Computed values

| crystal | space group | system | functional | result |
|---|---|---|---|---|
| In2SnS | I-42d | +0.75% uniaxial strain along [110] | DFT-PBEsol | energy relative to the unstrained structure 0.250 meV/atom; tension-positive uniaxial stress 0.352 GPa |
| Sc3CoPt2 | P4/mmm | - | hybrid DFT (HSE06) | formation energy per atom -1.14 eV per atom |